First-principles data

compound	space group	theory	theoretical electronic band gap [eV]	experiment
AlIn3N4	I-42m, #121	HSE06	1.5	-
SnPbO4	Cmmm, #65	r2SCAN0	2.6	-
chalcopyrite silver gallium selenide	I-42d, #122	HSE06	1.4	band gap 1.83 eV (chalcopyrite, 300 K)
scheelite-type BiLiF4	-	HSE06	6.3	-